First-principles data

[HSE06 hybrid DFT] CsHPtF6 (space group No. 5), neutral vacancy on the F sublattice (V_{F}) (site 3 of 3), supercell of 36 atoms: calculated width of the largest electronic gap close to E_F = 2.235 eV, calculated E_LUMO − E_HOMO = 2.188 eV, net magnetic moment of the simulation cell (spin only) = 1 Bohr magnetons, largest atomic spin magnetic moment = 0.597 Bohr magnetons
[MACE-MPA-0 (machine-learned potential)] HfTa4Ti3Si4 (space group No. 38): volume = 16.2 Å^3/atom
[WC] SnGe11Si4 (space group No. 1), neutral vacancy on the Si sublattice (V_{Si}) (site 2 of 4), supercell of 32 atoms: density of electronic states g(E) within roughly 0.4 eV on either side of the Fermi level = 0.179 states/eV per atom
[optB88-vdW] WMo3P6As2 (space group No. 8): density of electronic states g(E) within roughly 0.4 eV on either side of the Fermi level = 0.201 states/eV per atom